Q: What does TM give for Sr$_2$IrN$_2$ (I4/mmm)?
A: The cell volume per atom is 18.8 Å3/atom.

Q: What does r²SCAN+SOC give for a substitutional La impurity at the Y site (La$_{Y}$) (5-fold site) in Y$_4$C$_5$ (Pbam) (1 out of 16) (remark: doubtful: the cells may differ in a second way, such as a distortion that only some of them made, so their differences needn't come from the stated change)?
A: The density of electronic states g(E) within roughly 0.4 eV on either side of the Fermi level is 0.316 states/eV per atom.

Task: estimate the MACE-MPA-0 (machine-learned potential) result for Mn$_3$FeCoPd$_2$Ni (C2/m).
Answer: cell volume per atom 13.7 Å3/atom

Q: What does HSE06 give for a (010)-cut slab of VHf$_3$NbC$_5$ (around 9 Å in thickness, indices relative to the ordered structure's axes)?
A: The density of electronic states g(E) within roughly 0.2 eV on either side of the Fermi level is 0.144 states/eV per atom.

Task: estimate the r²SCAN result for a substitutional Hg impurity at the Al site (Hg$_{Al}$) (site 1 of 2) in D022 TiAl$_3$ (I4/mmm) (1 out of 27).
Answer: ΔE$_{sub}$ 1.41 eV

Task: estimate the r²SCAN+rVV10 result for O substituting for F (site 1 of 6) in PdAgF6 (P-1) (1 in 36) (remark: doubtful: it includes the strain energy of another functional's geometry).
Answer: ΔE$_{sub}$ 2.15 eV

Task: estimate the GGA-PBEsol result for a substitutional Fe impurity at the Mo site (Fe$_{Mo}$) (site 2 of 4) in ordered W$_{0.375}$Mo$_{0.625}$ (P4mm) (1 out of 20).
Answer: density of electronic states g(E) within roughly 0.4 eV on either side of the Fermi level 0.615 states/eV per atom, spin polarization near E$_F$ 2.74 %, cell spin magnetic moment 2.715 μ_B and max. atomic spin moment m$_s$ 2.291 μ_B

Task: estimate the vdW-DF3-opt1 result for the (010) surface of Rb2SnZn2Te4 (C2/m) (8.9 Å film) (remark: doubtful: it includes the strain energy of another functional's geometry).
Answer: surface energy σ 0.36 J/m2

Q: What does r²SCAN+rVV10 give for a substitutional Pd impurity at the As site (Pd$_{As}$) (6-fold site) in As$_2$Se$_3$ (C2/m) (1 out of 12)?
A: The ΔE$_{sub}$ is -0.10 eV.

Task: estimate the GGA-PBEsol result for a neutral Au-on-Sn antisite (Au$_{Sn}$) (site 1 of 3) in Au$_4$Ga$_3$Sn$_3$ (P3m1) (40-atom supercell, referenced to the pure elements) (remark: doubtful).
Answer: ΔE$_f$ 0.47 eV

Q: What does LDA give for a neutral Ga-on-Te antisite (Ga$_{Te}$) in a sheet of ordered GaTe$_{0.5}$Se$_{0.5}$ (32-atom supercell, referenced to the pure elements) (remark: doubtful: it includes the strain energy of another functional's geometry)?
A: The ΔE$_f$ is 2.27 eV.

Q: What does HISS give for Ag substituting for Au in BaAuCu (P-6m2) (1 in 8) (remark: doubtful)?
A: The density of electronic states g(E) within roughly 0.4 eV on either side of the Fermi level is 0.330 states/eV per atom.

Q: What does r²SCAN give for a (110) slab of Mg$_2$ScPd (F$\bar{4}$3m) (7.1 Å thick layer)?
A: The density of electronic states g(E) within roughly 0.2 eV on either side of the Fermi level is 0.786 states/eV per atom.

Task: estimate the r²SCAN+rVV10+SOC result for Rh5Cu (P4/mmm).
Answer: cell volume per atom 13.3 Å3/atom

Q: What does r²SCAN+D4 give for a neutral Se-on-S antisite (Se$_{S}$) (next to 4 Cd) in Cd$_3$Zn$_3$S$_2$Se$_4$ (P3m1) (48-atom supercell, referenced to the pure elements)?
A: The ΔE$_f$ is 0.31 eV.

Q: What does GGA-PBEsol give for CaRhZn (C2/m) (remark: doubtful: it relaxed to a cell whose proportions differ from the given one's by over 8%)?
A: The density of electronic states g(E) within roughly 0.4 eV on either side of the Fermi level is 0.569 states/eV per atom.